According to r²SCAN, a (110)-oriented surface of Ti5Co4Al intermetallic [P4/mmm] (6.1 Å thin film) (remark: doubtful) has a work function of 4.22 eV.

At the PBEsol level, a (010)-oriented surface of CrCo5 intermetallic [Cm] (3.7 Å thin film) (remark: doubtful) shows a work function of 4.51 eV.

At the SG4 level, a (11-20)-oriented surface of tantalum tungsten molybdenum carbide (Ta2WMoC4) [P3m1] (4.4 Å thin film) shows a work function of 4.11 eV.

At the r²SCAN level, a (11-20)-oriented surface of indium gold cobalt antimonide (In2AuCoSb2) [R-3m] (6.7 Å thin film) shows a work function of 4.50 eV.

According to optPBE-vdW, the (100) surface of Hf2IrSi2 [P4/mbm] (6.2 Å film) has a work function of 4.30 eV.

At the r2SCAN+rVV10 level, a (11-20)-oriented surface of Mg3Pd4Al2 intermetallic [P-3m1] (8.7 Å thin film) shows a work function of 4.28 eV.

At the HSE12s+SOC level, a (100)-oriented surface of Mg2Au3Ag4 intermetallic [C2/m] (8.7 Å thin film) shows a work function of 3.95 eV.

According to HSEsol, a (100)-oriented surface of zirconium niobium nitride (Zr4NbN4) [I4/m] (14.1 Å thin film) has a work function of 2.50 eV.

According to r2SCAN+SOC, the (110) surface of Ti3TaRu2 [P4/mmm] (8.6 Å film) has a work function of 4.46 eV.

At the r2SCAN+SOC level, a (001)-oriented surface of palladium selenide (Pd5Se2) [C2/c] (13.6 Å thin film) shows a work function of 4.98 eV.

According to r²SCAN, the (010) surface of Au3CuGa2 [Pmmn] (10.7 Å film) (remark: doubtful) has a work function of 4.54 eV.

According to r²SCAN, the (001) surface of Sr5Zn2 [C2/c] (8.1 Å film) has a work function of 2.63 eV.